Computed values

According to r2SCAN, Tl at the Σ5 (310)[001] symmetric tilt grain boundary in fcc Au (substituting on the most open Au site, one solute atom per 0.54 nm²) (remark: this method missed its lab check) has a solute segregation energy, referenced to a substitutional site in bulk Au (negative values favour segregation) of -0.75 eV.